{"formula": "β-Ga₂O₃", "case": "vanadium-for-Ga substitution, Ga sublattice position coordinated by 4 O atoms, mean separation 1.84 Å, total spin magnetization 0 μB (charge state +2), 1 μB (charge state +1), metastable state of the +1 defect", "xc": "hybrid DFT (HSE06)", "remark": "such energies were too low in their lab check", "vertical emission energy if radiative (electron capture at charge +2) [eV]": 0.95, "vertical photoionization energy (electron release from charge +1) [eV]": 3.56}
{"formula": "InGaZnO4", "sg": "P2/m", "case": "Sn on Ga's site next to a vacancy of In, with its cations ordered, on the In site with 6 O neighbours at a mean 2.19 Å, net spin 1 μB at charge -1 and 0 μB at charge -2", "xc": "DD-r2SCAN", "remark": "the same atoms are lower as another defect; such values missed their lab check", "vertical emission energy if radiative (electron capture at charge -1) [eV]": 0.89, "vertical photoionization energy (electron release from charge -2) [eV]": 3.35, "vertical emission energy if radiative (hole capture at charge -2) [eV]": 0.73, "vertical photoionization energy (hole release from charge -1) [eV]": 3.20}
{"formula": "ordered Hf₀.₅Zr₀.₅O₂", "sg": "Pc, no. 7", "case": "S-for-O substitution, at an O site coordinated by 2 Hf and 2 Zr (mean distance 2.19 Å), magnetic moment 1 μB in charge state +5 and 0 μB in charge state +4, metastable configuration in charge state +4", "xc": "hybrid DFT (HSE06)", "remark": "it has rearranged away from the named sites; one charge is never the lowest (negative U); an unsure charge correction; a lower structure may be missing; such energies were too low in their lab check", "vertical emission energy if radiative (electron capture at charge +5) [eV]": 2.29}
{"formula": "monoclinic ZrO₂", "case": "Au-for-Zr substitution, net magnetization 0 μB (q = +1), 1 μB (q = 0)", "xc": "DD-r2SCAN", "remark": "one charge is never the lowest (negative U); such values missed their lab check", "vertical emission energy if radiative (electron capture at charge +1) [eV]": 1.33}
{"formula": "monoclinic HfO2", "sg": "P21/c", "case": "C on O's site next to Si on Hf's site, on the O site with 3 Hf neighbours at a mean 2.08 Å, net spin 1 μB at charge +3 and 0 μB at charge +2", "xc": "DD-r2SCAN", "remark": "it has rearranged away from the named sites; such values missed their lab check", "vertical emission energy if radiative (electron capture at charge +3) [eV]": 1.96, "vertical photoionization energy (electron release from charge +2) [eV]": 4.93}
{"formula": "diamond-cubic Ge", "sg": "Fd3̄m, no. 227", "case": "C substitutional adjacent to a N substitutional, total magnetization (μB): 0 for q = -1, 1 for q = -2, metastable minimum for q = -1", "xc": "DD-r2SCAN", "remark": "it has rearranged away from the named sites; one charge is never the lowest (negative U); depends on the cell's size; such values missed their lab check", "vertical emission energy if radiative (electron capture at charge -1) [eV]": 0.28, "vertical photoionization energy (electron release from charge -2) [eV]": 0.39, "vertical emission energy if radiative (hole capture at charge -2) [eV]": 0.31, "vertical photoionization energy (hole release from charge -1) [eV]": 0.42}
{"formula": "wurtzite AlN", "sg": "P6₃mc, no. 186", "case": "Be-for-Al substitution adjacent to a missing N atom, net magnetization 0 μB (q = 0), 1 μB (q = -1)", "xc": "DD-r2SCAN", "remark": "such values missed their lab check", "vertical emission energy if radiative (electron capture at charge 0) [eV]": 0.18, "vertical photoionization energy (electron release from charge -1) [eV]": 1.91, "vertical emission energy if radiative (hole capture at charge -1) [eV]": 4.74, "vertical photoionization energy (hole release from charge 0) [eV]": 6.47}
{"formula": "α-Al₂O₃", "case": "C-for-Al substitution adjacent to a missing O atom, net magnetization 2 μB (q = -1), 1 μB (q = -2)", "xc": "DFT (r2SCAN)", "remark": "the same atoms are lower as another defect; it has rearranged away from the named sites; such energies were too low in their lab check", "vertical emission energy if radiative (electron capture at charge -1) [eV]": 1.50, "vertical photoionization energy (electron release from charge -2) [eV]": 5.02, "vertical emission energy if radiative (hole capture at charge -2) [eV]": 2.13, "vertical photoionization energy (hole release from charge -1) [eV]": 5.65}
{"formula": "c-Si", "case": "Au substitutional adjacent to Mn in an interstitial position, net magnetization 4 μB (q = 0), 5 μB (q = -1)", "xc": "HISS", "remark": "such values missed their lab check", "vertical emission energy if radiative (electron capture at charge 0) [eV]": 0.34, "vertical photoionization energy (electron release from charge -1) [eV]": 0.55, "vertical emission energy if radiative (hole capture at charge -1) [eV]": 0.88, "vertical photoionization energy (hole release from charge 0) [eV]": 1.08}
{"formula": "beta-Si3N4", "sg": "P63/m", "case": "Al on Si's site next to a vacancy of N, on the N site with 3 Si neighbours at a mean 1.73 Å, net spin 0 μB at charge 0 and 1 μB at charge -1", "xc": "hybrid DFT (HSE06)", "remark": "such energies were too low in their lab check", "vertical emission energy if radiative (electron capture at charge 0) [eV]": 1.05, "vertical photoionization energy (electron release from charge -1) [eV]": 3.25, "vertical emission energy if radiative (hole capture at charge -1) [eV]": 2.51, "vertical photoionization energy (hole release from charge 0) [eV]": 4.72}
{"formula": "4H-SiC", "case": "Si antisite on the C site adjacent to H in an interstitial position, at a hexagonal (h) C lattice site, total spin moment 1 μB in the 0 charge state and 0 μB in the -1 charge state, a metastable rather than ground state in the -1 charge state", "xc": "HISS", "remark": "one charge is never the lowest (negative U); such values missed their lab check", "vertical emission energy if radiative (electron capture at charge 0) [eV]": 0.70, "vertical photoionization energy (electron release from charge -1) [eV]": 2.56, "vertical emission energy if radiative (hole capture at charge -1) [eV]": 1.12, "vertical photoionization energy (hole release from charge 0) [eV]": 2.98}
{"formula": "zinc-blende Si₀.₅Ge₀.₅", "case": "Ag-for-Si substitution, ordered-alloy cell, N↑ − N↓ equivalent to 2 μB with defect charge -1 and 1 μB with defect charge -2", "xc": "DD-r2SCAN", "remark": "the spin is unsure; such values missed their lab check", "vertical emission energy if radiative (electron capture at charge -1) [eV]": 0.13, "vertical photoionization energy (electron release from charge -2) [eV]": 0.33, "vertical emission energy if radiative (hole capture at charge -2) [eV]": 0.77, "vertical photoionization energy (hole release from charge -1) [eV]": 0.96}
{"formula": "bixbyite In2O3", "sg": "Ia-3", "case": "N on O's site next to a vacancy of O, net spin 0 μB at charge +3 and 1 μB at charge +2, in a metastable form at charge +2", "xc": "hybrid DFT (HSE06)", "remark": "one charge is never the lowest (negative U); the pair isn't bound at some charges; depends on the cell's size; the host also self-traps holes; such energies were too low in their lab check", "vertical emission energy if radiative (hole capture at charge +2) [eV]": 2.06}
{"formula": "rhombohedral AlLaO₃", "case": "vanadium-for-Al substitution, net magnetization 1 μB (q = +1), 2 μB (q = 0)", "xc": "DFT (r2SCAN)", "remark": "such energies were too low in their lab check", "vertical emission energy if radiative (electron capture at charge +1) [eV]": 1.19, "vertical photoionization energy (electron release from charge 0) [eV]": 3.01, "vertical emission energy if radiative (hole capture at charge 0) [eV]": 1.38, "vertical photoionization energy (hole release from charge +1) [eV]": 3.20}
{"formula": "wurtzite ZnO", "case": "N-for-O substitution adjacent to H in an interstitial position, total magnetization (μB): 1 for q = +1, 0 for q = 0, metastable minimum for q = 0", "xc": "DD-r2SCAN", "remark": "such values missed their lab check", "vertical emission energy if radiative (electron capture at charge +1) [eV]": 1.16, "vertical photoionization energy (electron release from charge 0) [eV]": 3.14, "vertical emission energy if radiative (hole capture at charge 0) [eV]": 0.21, "vertical photoionization energy (hole release from charge +1) [eV]": 2.19}
{"formula": "cubic diamond (C)", "case": "In substitutional, net magnetization 2 μB (q = +1), 1 μB (q = 0)", "xc": "hybrid DFT (HSE06)", "remark": "such energies were too low in their lab check", "vertical emission energy if radiative (electron capture at charge +1) [eV]": 4.39, "vertical photoionization energy (hole release from charge +1) [eV]": 0.90}